First-principles data

Task: estimate the r²SCAN result for SnTiRa2O6 [P6_3mc, No. 186].
Answer: volume per atom 14.9 A^3/atom

Task: estimate the r²SCAN result for Pt2LaSrSb2 [P6_3/mmc, No. 194].
Answer: magnetic moment per atom 0.00 μB per atom

Q: What does r2SCAN with spin-orbit coupling give for Pb2I3Br [P2_1/m, No. 11]?
A: The valence-band-edge spin splitting calculated with r²SCAN is 0.000 meV, the Rashba parameter at the VBM (r2SCAN) is 0.00 eV Å, the r2SCAN spin splitting at the conduction band minimum is 0.000 meV, the CBM Rashba splitting parameter calculated with r²SCAN is 0.00 eV Å and the valley splitting energy at the top of the valence band with the r2SCAN meta-GGA is 0.000 meV.

Q: What does r2SCAN+rVV10 give for Zn2SiSe4 [I-4, No. 82]?
A: The Fröhlich electron–LO-phonon coupling constant α for the conduction band is 0.44, the large-polaron binding energy Ep (electrons) is 13.3 meV, the mean LO-phonon energy ELO is 31 meV and the static dielectric constant ε0 in the Fröhlich polaron model is 9.4.